We ran DFT (PBEsol) on monoclinic In4SiO8 (C2/m) (at 1.5 GPa) (remark: doubtful) and found that its mh* (harmonic average over directions) is 3.566 m0.

When HfTi3O8 (C2/m) (-0.75% uniaxial strain along [001]) is calculated with DFT (PBE), the mh* (harmonic average over directions) is 2.981 m0, the elastic strain energy is 0.304 meV per atom and the uniaxial stress (+ tensile, − compressive) is -1.086 GPa.

When tetragonal Sc5In2N7 (I4/mmm) is calculated with r2SCAN meta-GGA (remark: doubtful), the mh* (harmonic average over directions) is 0.532 m0.

We ran PW91 on cubic perovskite RbZnF3 (+1.5% biaxial strain in the (111) plane) (remark: doubtful) and found that its mh* (harmonic average over directions) is 1.171 m0.

When H3AlO3 (P212121) (+1% biaxial strain in the (001) plane) is calculated with DFT-LDA (remark: doubtful), the mh* (harmonic average over directions) is 4.867 m0.

We ran rSCAN on rock-salt KBr (at 1 GPa) and found that its mh* (harmonic average over directions) is 1.267 m0.

When monoclinic ordered Sn0.5Si0.5O2 (P2) (-1.5% uniaxial strain along [100]) is calculated with DFT (PBEsol) (remark: doubtful), the mh* (harmonic average over directions) is 5.235 m0.

We ran DFT (PBEsol) on rhombohedral Zn2SnSiO6 (R3) and found that its mh* (harmonic average over directions) is 2.117 m0.

When Sn3Ge3N8 (Pm) (+2.25% biaxial strain in the (001) plane) is calculated with DFT-LDA (remark: doubtful), the mh* (harmonic average over directions) is 5.441 m0.

We ran DFT (PBEsol) on rock-salt AgCl (Fm-3m) (+0.8% biaxial strain in the (111) plane) (remark: doubtful) and found that its mh* (harmonic average over directions) is 0.624 m0.

We ran DFT (PBE) on CdCo2O4 (Pmmn) (remark: doubtful) and found that its mh* (harmonic average over directions) is 3.369 m0.

When hexagonal BeAl2P2S (P-6m2) is calculated with r2SCAN meta-GGA, the mh* (harmonic average over directions) is 0.418 m0.